Simulation summary

[r²SCAN+rVV10] F12P2Ra in #115: ρ_calc = 3.71 g/cm^3, energy relative to the most stable decomposition products = 18 meV per atom, cohesive energy (E_coh) = 4.44 eV/atom
[r2SCAN] HgPdO3 in Cmmm: ρ_calc = 9.43 g/cm^3, energy relative to the most stable decomposition products = 97 meV per atom, cohesive energy (E_coh) = 2.99 eV/atom, density of states at the Fermi energy = 0.04 per eV per atom
[r²SCAN+D4] C5H7S2Br in P-1: ρ_calc = 1.93 g/cm^3, energy relative to the most stable decomposition products = 69 meV per atom
[r2SCAN] AuCsS in #63, spin polarization neglected: ρ_calc = 5.89 g/cm^3, cohesive energy (E_coh) = 3.27 eV/atom
[r2SCAN] InNp2Rh2 in #127: ρ_calc = 12.32 g/cm^3, energy relative to the most stable decomposition products = -112 meV per atom, cohesive energy (E_coh) = 5.09 eV/atom, density of states at the Fermi energy = 0.76 per eV per atom
[r2SCAN] calcium thioaluminate in #82: ρ_calc = 2.27 g/cm^3
[r2SCAN] Au4FK5O8 in #83: ρ_calc = 6.56 g/cm^3, energy relative to the most stable decomposition products = 40 meV per atom, cohesive energy (E_coh) = 3.40 eV/atom
[r²SCAN+D4] BrI3Nb in #8: ρ_calc = 5.18 g/cm^3, energy relative to the most stable decomposition products = 4 meV per atom